compound & space group & theory & bulk modulus [GPa] & lab value \\
\hline
cubic La3AlP & Pm-3m & DFT (PBEsol) & 52 & - \\
Ga4Se3S & P3m1 & r²SCAN+D3(BJ) & 32 & - \\
cubic NaBi3 & Pm-3m & DFT (PBE) & 41 & - \\
rhombohedral HgZnSSe & R3m & Stillinger-Weber (force field) & 70 & - \\
Fe2CoNiB2 & Pma2 & PET-OMat-S (machine-learned potential) & 214 & - \\
rhombohedral MnHfO3 & R3c & SevenNet-l3i5 (machine-learned potential) & 169 & - \\
rhombohedral SrAg4AsSb & R3m & PET-OMAD-S (machine-learned potential) & 62 & - \\
Ni & - & SevenNet-0 (machine-learned potential) & 225 & bulk modulus = 190 GPa (adiabatic) \\